Computed values

[r2SCAN meta-GGA] NiHfO3 (space group R-3): elastic Debye temperature = 446.1 K
[PBE+D3(BJ)] WMoS2Te2 (space group P-6m2), neutral sulfur vacancy defect, simulation box of 24 atoms (remark: doubtful): net spin moment of the cell = 0.272 μB, largest spin moment on one atom = 0.071 μB